{"formula": "NbF5* dissociation into NbF4* and F* on Si-terminated NbSi2(10-12) with 5.2 preadsorbed I atoms per nm²", "case": "supercell area of 1.53 nm²", "xc": "harmonic transition-state theory on r2SCAN+rVV10//rev-vdW-DF2", "remark": "the same calculation in rev-vdW-DF2 missed its lab check on clean surfaces' barriers; any barrier to entering the layer is left out; the saddle is mainly another motion than the bond's breaking; may be too fast, as any rise to the separated fragments isn't counted", "log10 of the reaction probability per collision from the gas (300 °C, if the layer doesn't block it)": -2.0}
{"formula": "reaction Co(EtCp)2* → Co(cyclo[C(CHCH3)CHCHCHCH])(EtCp)* + H* on Si-terminated CoSi2(111) precovered with 5.4 Cl per nm²", "case": "supercell area of 1.49 nm²", "xc": "r2SCAN+rVV10//rev-vdW-DF2", "remark": "the same calculation in rev-vdW-DF2 missed its lab check on clean surfaces' barriers", "energy of the transition state relative to the gas-phase reactant [eV]": -0.88, "energy of the transition state less that on the clean surface, both relative to the gas [eV]": -0.27}
{"formula": "a Ga dangling bond (backed by three N) with Ge in place of the Ga near the interface of SiO2 on the polar faces of GaN", "case": "0.6 Å into the GaN from interface 1, the Ga face, (0001), of GaN against SiO2", "xc": "TASK", "remark": "one site in one model; the defect moves or rebonds away from this site; the same calculation in HSE06 missed its lab check", "transition level above valence band of GaN (+2/+1) [eV]": 0.69}
{"formula": "rocksalt (RS) Al0.67Sc0.33N supercell with substitutional doping of 2.08 Hf per 100 cations and 2.08 C per 100 anions", "case": "0 GPa, Al31Sc16HfCN47 quasirandom supercell, single configuration", "xc": "LDA", "remark": "not checked against measurements", "lattice constant a [Å]": 4.193}
{"formula": "charge-compensated Al/Sc co-doped polar orthorhombic HfO2 (Pca2_1) with Al on 3.12% and Sc on 3.12% of cation sites and vacancies on 1.56% of O sites", "case": "fully relaxed (zero stress), one Hf30AlScO63 SQS realization, single ferroelectric domain, Voigt axes 1 ∥ long lattice vector and 3 ∥ P counted from fluorite", "xc": "LDA", "remark": "not checked against measurements", "piezoelectric constant e33 [C/m²]": -1.58, "piezoelectric constant e31 [C/m²]": -1.06, "piezoelectric constant e32 [C/m²]": -1.23, "piezoelectric constant e15 [C/m²]": -0.07, "piezoelectric constant e24 [C/m²]": 0.66}
{"formula": "tetragonal copper dialuminide", "sg": "I4/mcm, no. 140", "case": "random substitution of aluminum by phosphorus, 6.2 defects per 100 lattice sites, i.e. 9% of the Al sublattice", "xc": "r2SCAN on PBEsol geometries", "rough share of the projected density of states at the Fermi level (on Cu) [%]": 53, "rough share of the projected density of states at the Fermi level (on Al) [%]": 40, "rough share of the projected density of states at the Fermi level (on P) [%]": 7}
{"formula": "cubic germanium", "sg": "Fd-3m, no. 227", "case": "substitutional B on the Ge site at the 90° Shockley partial dislocation, Burgers vector 1/6⟨112⟩, line along ⟨110⟩, glide plane (111), core structure: glide set, with the single-period reconstruction, one defect per 16.1 Å of line", "xc": "HSE06 on r2SCAN geometries", "remark": "the same calculation in r2SCAN missed its lab check in Si; an electronic state is unsure", "binding energy to the dislocation (positive if they attract, charge -1) [eV]": 0.41}
{"formula": "adsorbate-free GaP(110)", "case": "etch step *GaF2 + HF(g) → *GaF2-F + H (on 1 P), where F is shared with Ga (HF splitting its H-F bond; once the site has reacted with 2 HF), 1.25 nm² supercell", "xc": "r2SCAN+rVV10", "length of the new Ga-F bond in the product [Å]": 1.96}
{"formula": "SnO2(110) (rutile), hydroxylated, with 4.7 terminal OH/nm² and 4.7 bridging OH/nm²", "case": "C atom (in C4H10Ga; bonded to 2 H, C and Ga; one of 2 alike) of the adsorbed product of the step O-H* + GaEt3 → O-GaEt2* + C2H6, coverage = 0.78/nm2", "xc": "r2SCAN on r2SCAN+rVV10 geometries", "remark": "the product may have lower forms", "Bader charge of C (ground state) [e]": -0.32, "Bader charge of C (with the core hole, counting its charge) [e]": -1.17, "adsorbate's gain of Bader electrons with the core hole (which overstates the charge transfer)": 0.15, "range of the initial-state C 1s shifts over the like atoms (highest less lowest) [eV]": 0.11}
{"formula": "a single Al adatom on Rh(111) under 3% of biaxial tension", "xc": "PBEsol", "distance to the nearest Rh atom (at the easiest hop's saddle) [Å]": 2.33, "height above the clean surface's outermost atom (at the easiest hop's saddle) [Å]": 1.76, "Bader charge (at the easiest hop's saddle) [e]": 1.16, "magnitude of its Hirshfeld spin moment (at the easiest hop's saddle) [μB]": 0.00}
{"formula": "Ti-doped tetragonal Hf0.75Zr0.25O2 (P42/nmc) with 6.25% of the cation sites substituted", "case": "0 GPa, Hf23Zr7Ti2O64 quasirandom supercell, single configuration", "xc": "r²SCAN", "remark": "the same calculation in r2SCAN+rVV10 missed its lab check", "energy relative to the polar Pca21 phase [meV per formula unit]": 49.1}
{"formula": "monoclinic HfO2", "sg": "P21/c", "case": "In on Hf's site next to Ta on Hf's site, charge +1, spin 1/2, about C1 symmetry, nucleus: Hf with 7 O at 2.04 to 2.23 Å, 2.23 Å from the atom with the most spin", "xc": "r2SCAN on HSE06 geometries", "remark": "the isotropic part lacks core polarization", "isotropic ¹⁷⁷Hf hyperfine coupling a [MHz]": -14.3, "axial ¹⁷⁷Hf hyperfine coupling b (A∥ = a + 2b) [MHz]": -0.63}